First-principles data

* MgScHfFe [No. 99], (110) facet, 10.8 Å thick film: r²SCAN+rVV10 surface energy 1.60 J/m2
* RbHg [No. 2]: DFT-LDA density of states within about 0.4 eV of the Fermi level 0.543 states/eV per atom
* TaWS4 [No. 160], neutral tantalum vacancy (V(Ta)), pure-element reservoirs, 24-atom supercell: rVV10 defect formation energy 4.92 eV
* Cs2PbBr4 [No. 12], (100) facet, 18.7 Å thick film: DFT (PBEsol) electron affinity 2.53 eV